crystal; space group; case; theory; remark; result
pristine β-Ga2O3(010); -; "B atom (in B2H5; bonded to 4 H and B) of reacted B2H6 (split into B2H5 (on O) and H (on Ga)), coverage 0.73 per nm²"; HSE06 ΔSCF on r2SCAN+rVV10 geometries; "not checked against measurements; the surface is metastable, as it has a lower form; other products may be lower"; BE(B 1s) − BE(B 1s, B bonded to 4 H and B in B2H6 gas) -1.32 eV
hydroxylated wz-ZnO(0001) (5.6 μ-OH nm⁻²); -; B atom (bonded to 3 Cl, and to O of the surface) of intact adsorbed BCl3, coverage 0.92 per nm²; r2SCAN ΔSCF on r2SCAN+rVV10 geometries; "not checked against measurements; the slab has an unscreened polarization field; at best metastable, as a reacted form is lower; a bond of the surface opens"; "boron 1s core-electron binding energy shift (ΔCEBE) from B bonded to 3 Cl in gaseous BCl3 -4.60 eV; initial-state component of the B 1s binding energy shift with respect to B coordinated by 3 Cl atoms in gaseous BCl3 -3.24 eV; B 1s final-state shift (screening part only) vs. B bonded to 3 Cl in BCl3(g) -1.36 eV"
OH-terminated m-ZrO2(-111) (4.5 bridging OH nm⁻²); -; "B atom (in BCl2; bonded to 2 Cl, and to 2 O of the surface) of the adsorbed product of the step O-H* + BCl3 → O-BCl2* + HCl, coverage 0.75 per nm²"; r2SCAN ΔSCF on r2SCAN+rVV10 geometries; "not checked against measurements; the product may have lower forms"; "boron 1s core-electron binding energy shift (ΔCEBE) from B bonded to 3 Cl in gaseous BCl3 -3.07 eV; initial-state component of the B 1s binding energy shift with respect to B coordinated by 3 Cl atoms in gaseous BCl3 -1.83 eV; B 1s final-state shift (screening part only) vs. B bonded to 3 Cl in BCl3(g) -1.24 eV"
h-boron nitride; P63/mmc; magnesium incorporated on the boron sublattice neighboring a boron-on-nitrogen antisite defect, at the measured lattice, charge -1, atom: B with 3 B at 1.62 to 1.87 Å, part of the defect; HSE06 ΔSCF on r2SCAN geometries; such values missed their lab check, which had only other elements; ΔEB(B 1s) relative to the perfect crystal -3.51 eV
adsorbate-free Ru (0001) facet; -; B atom (bonded to 3 C, and to 3 Ru of the surface) of intact adsorbed BMe3, coverage 0.99 per nm²; r2SCAN ΔSCF on r2SCAN+rVV10 geometries; not checked against measurements; "core-level B 1s binding-energy shift (relative to B bonded to 3 C in gaseous BMe3, after adding the adsorbate-free surface's work function) -2.19 eV; initial-state part of the B 1s shift (relative to B bonded to 3 C in gaseous BMe3, after adding the adsorbate-free surface's work function) 1.59 eV; final-state (screening) part of the B 1s shift (relative to B bonded to 3 C in gaseous BMe3, after adding the adsorbate-free surface's work function) -3.78 eV"
amorphous SiO2 bearing 2.1 trimethylsiloxy (OSiMe3) groups and 2.1 OH per nm²; -; "B atom (in BCl2; bonded to 2 Cl, and to C of the surface) of reacted BCl3 (split into CH3BCl2 (with CH3 from the slab, with no bond to the surface) and Cl (on Si)), coverage 0.69 per nm²"; HSE06 ΔSCF on r2SCAN+rVV10 geometries; "not checked against measurements; one small patch, and a learned potential made the glass; the surface is metastable, as it has a lower form; other products may be lower"; boron 1s core-electron binding energy shift (ΔCEBE) from B bonded to 3 Cl in gaseous BCl3 -2.51 eV
bare Si(111), with adatoms and rest atoms (2×2); -; "B atom (in BCl2; bonded to 2 Cl, and to Si of the surface) of reacted BCl3 (split into BCl2 (on Si) and Cl (on Si)), coverage 0.65 per nm²"; HSE06 ΔSCF on r2SCAN+rVV10 geometries; "not checked against measurements; the real surface's full reconstruction is left out; other products may be lower; less sure, as electrons probably drifted into a level that the hole pulls down"; boron 1s core-electron binding energy shift (ΔCEBE) from B bonded to 3 Cl in gaseous BCl3 -4.16 eV